Computed values

Within optB88-vdW, the (10-10) surface of FeCo8Ni3 (P-31m) (7.4 Å film) is found to have a net magnetic moment of 1.53 μB per atom. Within rev-vdW-DF2, a sheet of CrPS4 (C2/m) (1 layer) is found to have a net magnetic moment of 0.50 μB per atom. MnRhNiAl (F-43m) was studied in GGA-PBEsol, where its net magnetic moment equals 1.08 μB per atom. Within HSE, a copper tungstate(001) slab (P2_1/c, monoclinic) (7.9 Å film) (remark: not the ground state) is found to have a net magnetic moment of 0.17 μB per atom. Within r²SCAN, CrNiN2 (I-42d, tetragonal) (remark: doubtful) is found to have a net magnetic moment of 0.00 μB per atom. Cu5Co3Ni6 (Cm) was studied in r²SCAN, where its net magnetic moment equals 0.66 μB per atom. a EuCdPb(11-20) slab (P6_3mc, hexagonal) (7.5 Å film) was studied in GGA-PBEsol, where its net magnetic moment equals 2.35 μB per atom. a WVO4(001) slab (P-42_1m, tetragonal) (11.1 Å film) was studied in HISS, where its net magnetic moment equals 0.33 μB per atom. Within GGA-PBEsol, Ti6Fe2Co3Ir (I4mm) is found to have a net magnetic moment of 0.26 μB per atom. Within optPBE-vdW, a CrAu8Ag2(001) slab (P-1, triclinic) (22.7 Å film) (remark: not the ground state) is found to have a net magnetic moment of 0.36 μB per atom. Within HSE, Y2CoZn (P4/mmm, tetragonal) is found to have a net magnetic moment of 0.18 μB per atom. a CoNi(001) slab (Pnma, orthorhombic) (9.9 Å film) was studied in r²SCAN, where its net magnetic moment equals 1.32 μB per atom. a ScIrCoGa(110) slab (F-43m, cubic) (10.7 Å film) was studied in r²SCAN (remark: doubtful), where its net magnetic moment equals 0.15 μB per atom. Within HSE12, the (10-10) surface of CsVI3 (P63/mmc) (13.8 Å film) (remark: not the ground state) is found to have a net magnetic moment of 0.60 μB per atom. Within r²SCAN, the (010) surface of NbVSb4 (Cm) (3.6 Å film) is found to have a net magnetic moment of 0.22 μB per atom. a CsVSe2(100) slab (C2/c, monoclinic) (10.5 Å film) was studied in vdW-DF-cx, where its net magnetic moment equals 0.38 μB per atom. Within GGA-PBEsol, a Fe7Si(100) slab (I4/mmm, tetragonal) (9.8 Å film) is found to have a net magnetic moment of 1.86 μB per atom. cobalt(II) bromide (P-3m1, trigonal) was studied in r²SCAN, where its net magnetic moment equals 1.00 μB per atom. Within r²SCAN, a (10-10)-oriented film of CoPt2O6 (about 13 Å thick (on the ordered crystal's own axes)) is found to have a net magnetic moment of 0.54 μB per atom. Within HSE, a Co2NiB(110) slab (I-4, tetragonal) (11.8 Å film) (remark: doubtful: the cells may differ in a second way, such as a distortion that only some of them made, so their differences needn't come from the stated change) is found to have a net magnetic moment of 1.00 μB per atom. Within optB86b-vdW+U, the (11-20) surface of FrCrSe2 (R-3m) (5.8 Å film) is found to have a net magnetic moment of 0.75 μB per atom. a Ti4NiGe3(101) slab (I4/mcm, tetragonal) (11.0 Å film) was studied in HSE, where its net magnetic moment equals 0.47 μB per atom. BaMnP2O7 (P-1) was studied in N12, where its net magnetic moment equals 0.45 μB per atom. a TaCo3(0001) slab (P6_3/mmc, hexagonal) (6.2 Å film) was studied in HSE, where its net magnetic moment equals 0.60 μB per atom.